crystal & space group & method & atomic volume [A^3/atom] \\
\hline
KSrAs & P4/nmm & DFT (PBEsol) & 37.2 \\